{"formula": "SnHfS2Se2", "sg": "P3m1", "case": "neutral tin on the sulfur site (next to 3 Sn), relative to the pure elements, supercell of 24 atoms", "xc": "MACE-MPA-0 (machine-learned potential)", "remark": "doubtful: it includes the strain energy of another functional's geometry", "defect formation enthalpy ΔHf [eV]": 1.93}
{"formula": "AlInAsSb", "sg": "R3m", "case": "silicon substitutional on arsenic, 14.3% Si-doped", "xc": "LDA", "density of electronic states g(E) within roughly 0.4 eV on either side of the Fermi level [states/eV per atom]": 0.429}